Calculated properties

HgCdTe2 [P-4m2]
functional: r2SCANh
remark: doubtful: it includes the strain energy of another functional's geometry
enthalpy of mixing ΔH_mix from the F-43m end members CdTe and HgTe: 6.496 meV atom⁻¹